Calculated properties

transition-state theory on r²SCAN+rVV10 gives tetrakis(dimethylamido)hafnium adsorbed on a full inhibitor layer of (dimethylamino)dimethyl(3,3,3-trifluoropropyl)silane (bound by SiMe2(C2H4CF3)(NMe2) + H* → SiC5H10F3* + C2H7N; 1.7 per nm²) on amorphous HfO2 with 6.7 OH per nm² (1.19 nm² cell) (remark: not checked against measurements; one patch of a glass that a learned potential made; with estimated vibrations) an Arrhenius activation energy Ea,des for desorption of the intact molecule, T = 250 °C of 0.68 eV, a log₁₀ of the Arrhenius prefactor for desorption of the intact molecule, in s⁻¹, at 250 °C of 19.1, a common logarithm of k_des in s⁻¹ for the molecularly adsorbed species leaving intact at 150 °C of 10.9 and a common logarithm of k_des in s⁻¹ for the molecularly adsorbed species leaving intact at 250 °C of 12.5.
transition-state theory on HSE06-D3(BJ)//r²SCAN+rVV10 gives tetrakis(ethylmethylamido)hafnium adsorbed on F-terminated amorphous SiO2 (4.1 F nm⁻²) (1.45 nm² cell) (remark: not checked against measurements; one patch of a glass that a learned potential made; the slab has a lower form) an Arrhenius activation energy Ea,des for desorption of the intact molecule, T = 250 °C of 1.09 eV, a common logarithm of k_des in s⁻¹ for the molecularly adsorbed species leaving intact at 150 °C of 8.7, a common logarithm of k_des in s⁻¹ for the molecularly adsorbed species leaving intact at 250 °C of 11.2 and a common logarithm of k_des in s⁻¹ for the molecularly adsorbed species leaving intact at 350 °C of 12.8.